Calculated properties

formula  case  theory  remark  result
aminated monoclinic HfO2(001), with 3.8 bridging NH2 and 3.8 bridging OH per nm²  reaction C4H9S* → C4H8 + S* + H* at a full inhibitor layer of butanethiol (bound by BuSH + NH2* → C4H9S* + NH3; 3.8 per nm²), 1.06 nm² cell  ωB97M-V//r2SCAN+rVV10  r2SCAN+rVV10 missed its lab check on layers' densities and losses; other bonds change too; the slab has a lower form  reaction energy ΔE, products in the adsorbed state 1.76 eV; ΔE_rxn (separated products) 2.31 eV; desorption energy of the gaseous by-product 0.54 eV
a-Si₃N₄ surface bearing 4.3 NH₂ groups and 4.3 NH groups per nm²  reaction N-H* + HfCl4 → N-HfCl3* + HCl at a full inhibitor layer of (3-aminopropyl)triethoxysilane (bound by APTES → SiC9H22NO3* + H*; 1.7 per nm²), less one molecule per cell,, 1.16 nm² cell, gas at 10 Pa  transition-state theory on HSE06-D3(BJ)//r2SCAN+rVV10  not checked against measurements; an unconfirmed saddle; its edge-sharing tetrahedra may be unusually reactive; one patch of a glass that a learned potential made; the slab has a lower form; with estimated vibrations  Arrhenius activation energy of the reaction from the adsorbed state at 250 °C 0.72 eV; log10 of the rate constant from the adsorbed state in s⁻¹ at 250 °C 6.2; log10 of the reverse rate constant in s⁻¹ at 250 °C 12.1; log10 of the reaction probability at 250 °C 0.0